Computed values

TaRuK2O6 in Fm-3m, #225 was studied in HSE06, where its calculated direct band gap equals 1.29 eV and its D_calc equals 6.27 g cm⁻³. LiMg3GaO5 in C2/m was studied in HSE06, where its calculated direct band gap equals 6.15 eV and its D_calc equals 4.21 g cm⁻³.